Computed values

Zr5SnSi2 (I4/mcm) / r2SCAN / electronic DOS at the Fermi energy 0.80 per eV per atom
Ba3Mg2 (P4/mmm) / r2SCAN / E$_{form}$ -0.04 eV atom⁻¹
Rb$_2$Au$_3$Sn$_2$ (P2$_1$/c, #14) / r2SCAN / unscreened plasma frequency 1.81 eV / square root of the mean-square Fermi velocity 3.59 ×10⁵ m/s / ρ·λ 57.6 ×10⁻¹⁶ Ω m² / minimum plasma frequency 1.65 eV / maximum Drude plasma frequency 1.89 eV / electrical resistivity times electron mean free path (ρ·λ) for transport along the best axis 53.2 ×10⁻¹⁶ Ω m²
TlBaO$_2$Br (Cmcm, #63) / r2SCAN shifted to the HSE06 gap / direct optical absorption onset E$_{onset}$ at 1 μm⁻¹ 4.04 eV / calculated absorption onset relative to the band gap 0.36 eV / direct optical absorption onset E$_{onset}$ at 10 μm⁻¹ 4.78 eV / α at 589 nm (direct transitions only) 0.00 per μm / ideal PCE at 0.5 μm absorber thickness (direct transitions only) 0.0 %
SrDy$_2$CuO$_5$ (Pnma, #62) / r2SCAN / electron effective mass 14.00 m0
La$_2$SbN (Pnma, #62) / r2SCAN+rVV10 / average Bader charge of La 1.68 e / average Bader charge of Sb -1.64 e / average Bader charge of N -1.72 e
3R-WSe$_2$ (R3m, #160) / r2SCAN+rVV10 / ∂E$_g$/∂p -90.7 meV/GPa / calculated ∂E$_g$/∂(ln V) 3.40 eV / calculated V(∂E$_g$^dir/∂V) -0.99 eV / K 37.5 GPa; vs experiment: WSe2 (P63/mmc): bulk modulus = 72 GPa
Sc4Cu3Ag (Pmmm) / r2SCAN / (ρλ)_max (worst transport axis) 10.9 ×10⁻¹⁶ Ω m²
AlZnLa3S7 (P63, no. 173) / r2SCAN+SOC / magnitude of the valence-band spin splitting 28 meV / α (VB spin splitting) 0.33 eV Å / energy separation of the spin-split conduction bands 0.00 meV
C$_4$H$_6$CdO$_6$ (P$\bar{1}$, #2) / r2SCAN+rVV10 / effective hole mass along a direction 19 degrees from the crystallographic b axis 6.1 m0 / hole effective mass at 23° from [10$\bar{1}$] 6.6 m0 / m$_h$ at 27° to the (100) plane normal 19 m0
K2TcOCl5 (Pnma) / r2SCAN+SOC / magnitude of the valence-band spin splitting 0.00 meV / α (VB spin splitting) 0.00 eV Å / energy separation of the spin-split conduction bands 0.00 meV / spin-splitting coefficient α$_{CB}$ 0.00 eV Å
LaRuIrGa$_2$ (I$\bar{4}$m2, #119) / r2SCAN / real permittivity ε′ at 633 nm 0.43 / ε$_2$ at 633 nm 21
AgSbSe$_2$ (I4$_1$/amd, #141) / HSE06 / bandgap calculated with spin–orbit coupling (SOC) 0.00 eV; vs experiment: AgSbSe2 (Fm-3m): band gap = 0.58 eV (298 K)
FeAsO$_4$ (P6$_4$22, #181) / r2SCAN+U / ab-plane hole mass 4.1 m0 / hole effective mass along c 6.2 m0
Sr$_2$Ir$_4$Ga$_3$Sn (P$\bar{4}$m2, #115) / r2SCAN / compression modulus 120 GPa
CaFeB4 (Pbam) / r2SCAN (remark: metallic, and in good metals electrons carry most of the heat) / B/G ratio 0.99 / longitudinal elastic wave velocity (v$_l$) 10.2 km s⁻¹ / shear wave velocity 6.71 km s⁻¹ / mean sound speed 7.35 km s⁻¹ / θ$_{Debye}$ 1037 K / glass limit of κ$_{lat}$ 3.0 W/(m·K)
TiIrGe (Ima2, #46) / r2SCAN / net magnetization 0.13 T / spin polarization P at the Fermi energy 29 %
Au4I3Cl (Cmm2) / r2SCAN+rVV10 shifted to the HSE06 gap / refractive index n along [100] at λ = 589 nm 2.77 / index of refraction along b at a wavelength of 589 nm 2.73 / refractive index along the c axis at 589 nm 2.72
W$_3$MoTe$_2$Se$_2$S$_4$ (P3m1, #156) / r2SCAN+rVV10 / molybdenum electric field gradient (V$_{zz}$) -9.14 ×10²¹ V/m² / EFG asymmetry (Mo) 0.00 / Mo NQCC (absolute value) 4.86 MHz / frequency of the uppermost Mo NQR line 1.46 MHz
Cs2KMg2H7 (I4/mmm) / r2SCAN / Cs 5p electron count per atom (filled states) 6.0 / DOS-weighted average of E − E$_{VBM}$ over occupied Cs 5p states -8.07 eV / K 3p electron count per atom (filled states) 6.0 / DOS-weighted average of E − E$_{VBM}$ over occupied K 3p states -12.68 eV / H 1s electron count per atom (filled states) 1.6 / DOS-weighted average of E − E$_{VBM}$ over occupied H 1s states -1.46 eV
C$_{13}$H$_{13}$ClN$_2$O$_2$ (P2$_1$, #4) / r2SCAN+rVV10 shifted to the HSE06 gap / direct optical absorption onset E$_{onset}$ at 1 μm⁻¹ 4.09 eV / calculated absorption onset relative to the band gap 0.07 eV / direct optical absorption onset E$_{onset}$ at 10 μm⁻¹ 4.31 eV / α at 589 nm (direct transitions only) 0.00 per μm / ideal PCE at 0.5 μm absorber thickness (direct transitions only) 0.0 %
Ta$_2$NiPd$_6$ (Fmmm, #69) / r2SCAN / tantalum electric field gradient (V$_{zz}$) 2.39 ×10²¹ V/m² / EFG asymmetry (Ta) 0.06 / Ta NQCC (absolute value) 183 MHz / frequency of the uppermost Ta NQR line 39.2 MHz / nickel electric field gradient (V$_{zz}$) -3.92 ×10²¹ V/m² / EFG asymmetry (Ni) 0.33
Pb2ScUS6 (P21/c) / HSE06 / calculated bandgap 1.90 eV
K$_2$MnGeSe$_4$ (I$\bar{4}$2m, #121) / r2SCAN+rVV10 / shortest Ge–Se distance 2.38 Å / shortest Mn–Se distance 2.58 Å / d$_{NN}$(K–K) 3.31 Å
CrMn4Co10Ge5 (R-3m) / r2SCAN / local magnetic moment on Cr 2.09 μ_B
Al2PrSi2 (P-3m1, no. 164) / r2SCAN / (ρλ)_max (worst transport axis) 80.0 ×10⁻¹⁶ Ω m²
CaLaSb4 (Cmmm) / r2SCAN+rVV10 / shear modulus 22.8 GPa / modulus of elasticity 59.7 GPa / Poisson's ratio (μ) 0.31 / density 5.64 g/cc / K 52.1 GPa / A$_U$ 0.57
CaAcInBr6 (P-31c) / r2SCAN+rVV10 / cell volume per atom 38.0 Å³/atom
HfTi$_4$Cu (P4/mmm, #123) / r2SCAN / hafnium electric field gradient (V$_{zz}$) -13.9 ×10²¹ V/m² / EFG asymmetry (Hf) 0.00 / Hf NQCC (absolute value) 1134 MHz / frequency of the uppermost Hf NQR line 243 MHz / copper electric field gradient (V$_{zz}$) -4.05 ×10²¹ V/m² / EFG asymmetry (Cu) 0.00
SrLaAgZn (F$\bar{4}$3m, #216) / r2SCAN / real permittivity ε′ at 633 nm -2.5 / ε$_2$ at 633 nm 14
ScPdB$_4$ (Pbam, #55) / r2SCAN / electronic DOS at the Fermi energy 0.32 per eV per atom
Li4La3Ge4 (Immm) / r2SCAN / unscreened Drude plasma energy 2.44 eV / minimum unscreened plasma energy over polarizations 1.78 eV / energy of the lowest plasmon mode 13.54 eV / solar absorptance α$_s$ (opaque) 56 % / VLT (10 nm film) 29 % / spectral width of the hyperbolic regime 0.00 eV